Computed values

When a C atom (in C12H33HfN4; bonded to 3 H and N; one of 4 alike) of reacted Hf(NEtMe)4 (turned into C12H33HfN4 (with H from the slab, on O)) on amorphous HfO2 surface at a coverage of 6.7 OH per nm² (adsorption density 0.42 nm⁻²) is calculated with r2SCAN ΔSCF on r2SCAN+rVV10 geometries (remark: not checked against measurements; one small patch, and a learned potential made the glass; other products may be lower), the C 1s core-level shift (CLS) vs. C bonded to 3 H and N in gas-phase TEMAH, averaged over 4 such atoms is -1.19 eV, the initial-state component of the C 1s core-level shift (CLS) with respect to C bonded to 3 H and N in the free Hf(NEtMe)4 molecule, averaged over the 4 such atoms is -0.34 eV and the final-state relaxation contribution to the C 1s BE shift with respect to C bonded to 3 H and N in the gas-phase tetrakis(ethylmethylamido)hafnium molecule, averaged over 4 such atoms is -0.85 eV. When Cu(Ga) in hexagonal gallium nitride (q = -2) is calculated with r2SCAN (remark: such values missed their lab check), the initial-state chemical shift of the nitrogen 1s binding energy for one atom 2.0 Å from the centre of the defect, referenced to the perfect lattice is -1.49 eV and the initial-state EB(defective) − EB(pristine) for N 1s, averaged over 3 atoms 2.1 Å from the defect center is -1.56 eV. We ran binary-encounter-Bethe (BEB) theory on G0W0 levels//ωB97X-D3(BJ) on gaseous TaCl4(SMe) (name: tetrachloro(methanethiolato)tantalum) (remark: not checked against measurements) and found that its total electron-impact ionization cross section at 70 eV is 25.1 Å², its total electron-impact ionization cross section at 100 eV is 23.9 Å², its total electron-impact ionization cross section at 200 eV is 18.4 Å², its total electron-impact ionization cross section at 500 eV is 10.5 Å² and its total electron-impact ionization cross section at 1000 eV is 6.29 Å². When Rh(100) slab with a SiF adsorbate layer (A = 1.16 nm²) is calculated with rev-vdW-DF2 (remark: lies above a mixture of thinner and denser layers in rev-vdW-DF2), the work function of the adsorbate-covered surface at 2.6 per nm² is 6.07 eV and the mean Bader partial charge summed over each adsorbate, at 2.6 adsorbates per square nanometer is 0.64 e. We ran DD-r2SCAN on C on O's site next to a vacancy of O in β-Ga2O3 (C2/m) (on the O site with 3 Ga neighbours at a mean 1.91 Å and the O site with 4 Ga neighbours at a mean 2.01 Å, net spin 1 μB at charge -1 and 0 μB at charge -2, in a metastable form at charge -2) (remark: one charge is never the lowest (negative U)) and found that its trap level Et − Ev (−/2−) is 4.75 eV and its trap depth Ec − Et (−/2−) is 0.79 eV. We ran HSE06 on Hf(Al)-Hf(Al) in wurtzite aluminum nitride (charge 0, spin 1, about Cs symmetry, nucleus: Al with 4 N at 1.88 to 1.91 Å, 3.04 Å from the atom with the most spin) (remark: the ground state is unsure) and found that its ²⁷Al CQ is 2.95 MHz, its nuclear quadrupole coupling asymmetry η is 0.19, its spin-up minus spin-down electron count in the atom's Voronoi cell is 0.086 electrons, its integrated s spin density inside the atomic PAW sphere is 0.001 electrons, its site-projected net spin of p character (PAW sphere) is 0.006 electrons and its d-projected spin magnetization within the atom's PAW sphere is 0.009 electrons. When an O atom (bonded to 1 In and 2 Ga; to 1 In and 3 Ga without the defect; 2.86 Å from the defect) at an O vacancy (charge 0; the missing O was bonded to 1 In and 2 Ga; nearest metals In at 1.8 Å, Ga at 1.8 Å, Ga at 3.0 Å, Ga at 3.1 Å and Ga at 3.5 Å) in In-Ga-O in the amorphous phase (In:Ga at. ratio 1:5) is calculated with r2SCAN (remark: such values missed their lab check; a learned potential made the glass), the electric quadrupole coupling constant C_Q of the O-17 nucleus is 2.98 MHz and the asymmetry parameter of the nuclear quadrupole interaction is 0.35. We ran r2SCAN+rVV10//rev-vdW-DF2 on incoming O atom adsorbed on Ir(211) with 9.1 O per nm² already on the surface (A = 1.09 nm²) (remark: the same calculation in rev-vdW-DF2 missed its lab check on clean surfaces; the layer rearranges into a higher form than its reference, and a lower one may exist; the layer has a lower arrangement that the search missed; the search may have missed a lower arrangement of the layer) and found that its formation energy w.r.t. H2O(g) + H2(g) is 1.21 eV and its change in adsorbate binding energy from the clean surface (positive = weakened, negative = strengthened) is 1.43 eV. We ran rev-vdW-DF2 on Al(iPr-amd)(CH3) adsorbed on Al/Cu-terminated θ-CuAl2(101) (iPr-amd: N,N'-diisopropylacetamidinate) and found that its minimum adsorbate–surface Al–Cu distance is 2.39 angstrom, its nearest-neighbour distance from adsorbate Al to surface Al is 2.94 angstrom, its minimum adsorbate–surface N–Al distance is 2.09 angstrom, its d_max(Al-C) within the adsorbate is 2.46 angstrom, its d_max(C-C) within the adsorbate is 1.53 angstrom and its d_max(Al-N) within the adsorbate is 2.08 angstrom. We ran transition-state theory on r2SCAN+rVV10 on the reaction Si-O + H2S → Si-SH + H-O of one molecule with one Si-O bond in amorphous organosilicate dielectric (SiCOH) averaging 0.33 methyl groups per silicon atom (simulated as Si30C10O55H30) (for cleavage of one 1.63 Å bond selected for a low transition-state energy, where the attacked Si has 4 O neighbors and the departing O has 2 Si neighbors, with an Si–O–Si angle of 126°) (remark: not checked against measurements; the glass is a bond-switching model; no tunnelling or back reaction) and found that its log₁₀ A (pre-exponential factor A in s⁻¹, with zero-point correction, 25 °C) is 11.9, its decadic logarithm of the rate coefficient in s⁻¹ for a molecule in the site neighbouring the bond at 400 °C is -1.2, its base-10 logarithm of the per-bond reaction rate in s⁻¹ under equilibrium with the gas phase (p = 1 bar, T = 400 °C) is -4.3, its log₁₀ A (pre-exponential factor A in s⁻¹, with zero-point correction, 400 °C) is 11.3, its decadic logarithm of the rate coefficient in s⁻¹ for a molecule in the site neighbouring the bond at 900 °C is 3.9 and its base-10 logarithm of the per-bond reaction rate in s⁻¹ under equilibrium with the gas phase (p = 1 bar, T = 900 °C) is -0.1. When Mg(Al)-C(Al) in alpha-alumina (charge +1, spin 1/2, about C1 symmetry, nucleus: Al with 6 O at 1.82 to 1.99 Å, 1.82 Å from the atom with the most spin) is calculated with DD-PBE0 on HSE06 geometries (remark: the isotropic part lacks core polarization), the isotropic component of the aluminum-27 hyperfine interaction is -27.9 MHz and the ²⁷Al anisotropic hyperfine constant b (A∥ = a + 2b) is 1.43 MHz. When the ligand transfer F* + CCl4 → Cl* + CFCl3, which hands Cl to the added Al atom (originally bonded to 5 F) on α-AlF3(01-12) with one added AlF3 unit (1.92 nm² cell) is calculated with RPBE//r2SCAN+rVV10 (remark: r2SCAN+rVV10 missed its lab check on barriers; a higher saddle may lie on the way; the barrier may be largely the molecule's release from another site; the products lie above the transition state), the Ea from the adsorbed state is 0.74 eV and the ΔETS (relative to the separated reactants) is 1.18 eV.